[DFT-PBEsol] CuNa5O2Te (P4/mmm), applied [100]–[001] shear of +1.2%: harmonic mean of the directional hole effective masses = 1.175 m0, elastic strain energy = 0.097 meV/atom, shear stress = 0.128 GPa
[SCAN+rVV10] K2LaYO4 (P2/m): harmonic mean of the directional hole effective masses = 1.196 m0, median of the energy distribution of optical transitions = 9.489 eV
[TASK] BaSiV2O8 (P-3m1) (remark: doubtful): harmonic mean of the directional hole effective masses = 1.887 m0
[optB88-vdW] SnO2 (Ama2) (remark: doubtful): harmonic mean of the directional hole effective masses = 6.512 m0
[DFT (r2SCAN)] Sb2O3 (P6_3mc): harmonic mean of the directional hole effective masses = 0.976 m0
[PBEsol+D3] C10H7F2N3O (P-1), at a pressure of 2 GPa (remark: doubtful): harmonic mean of the directional hole effective masses = 1.983 m0
[DFT-PBEsol] Hf2SnBa3O9 (P4/mmm), at a pressure of 1.5 GPa: harmonic mean of the directional hole effective masses = 1.286 m0
[rVV10] C8H8N2S2 (C2/c), at 3 GPa (remark: doubtful): harmonic mean of the directional hole effective masses = 1.556 m0
[DFT-PBEsol] sphalerite-type CdSe, +1.5% [111] uniaxial strain: harmonic mean of the directional hole effective masses = 0.134 m0, elastic strain energy = 1.114 meV/atom, σ (uniaxial, tension positive) = 0.918 GPa; vs experiment: unstrained CdSe (P63mc): hole mass = 0.6 m_e
[HLE17] Sn2ZnBeAs4 (I-42m): harmonic mean of the directional hole effective masses = 0.101 m0, median of the energy distribution of optical transitions = 3.443 eV
[DFT-PBEsol] Ti2ZrPb3O9 (Cm): harmonic mean of the directional hole effective masses = 0.526 m0
[DFT (r2SCAN)] ZrCaSO6 (P312) (remark: doubtful): harmonic mean of the directional hole effective masses = 3.701 m0
[DFT (r2SCAN)] CrRbS2O8 (P-3), applied [0001]–[1-100] shear of +1.2% (remark: doubtful): harmonic mean of the directional hole effective masses = 7.373 m0
[mBJ] LuSr2O3F (P4/nmm): harmonic mean of the directional hole effective masses = 2.263 m0
[SCAN] Ga4AlAs5 (I-4), +1.5% biaxial strain in the (001) plane, other dimensions held: harmonic mean of the directional hole effective masses = 0.121 m0, elastic strain energy = 5.075 meV/atom, mean in-plane stress (negative in compression) = 2.408 GPa
[r2SCAN+D3(BJ)] SnSiSSe3 (P21/m) (remark: doubtful): harmonic mean of the directional hole effective masses = 0.454 m0
[DFT-PBEsol] Mg4CdS2Se3 (I-4m2) (remark: doubtful): harmonic mean of the directional hole effective masses = 0.610 m0
[DFT (LDA)] InY3S6 (Cmc2_1) (remark: doubtful): harmonic mean of the directional hole effective masses = 0.633 m0
[DFT-PBEsol] Sc2S2Te (Immm): harmonic mean of the directional hole effective masses = 0.249 m0, G_H = 32.23 GPa, E_Hill = 80.49 GPa, Poisson's ratio (Voigt–Reuss–Hill average) = 0.249, polycrystalline longitudinal sound velocity = 4.987 km/s
[DFT (LDA)] C8H7BrO2 (P-1), at a pressure of 2 GPa (remark: doubtful): harmonic mean of the directional hole effective masses = 2.346 m0
[optB88-vdW] AuIF6 (Fm-3m): harmonic mean of the directional hole effective masses = 0.418 m0, relative energy vs. the Immm polymorph = 0.090 meV/atom
[SCAN+rVV10] GaBN2 (P-4m2): harmonic mean of the directional hole effective masses = 0.529 m0
[DFT-PBEsol] Bi2PbO4 (C2/m): harmonic mean of the directional hole effective masses = 0.598 m0, G_H = 22.27 GPa, E_Hill = 56.00 GPa, Poisson's ratio (Voigt–Reuss–Hill average) = 0.258, polycrystalline longitudinal sound velocity = 2.750 km/s
[DFT (r2SCAN)] Al3GaBAs5 (R3m), R3m-type order, 21% pairs of dissimilar atoms: harmonic mean of the directional hole effective masses = 0.209 m0, ΔE relative to the R3m ordered structure (14% unlike pairs) = 5.703 meV/atom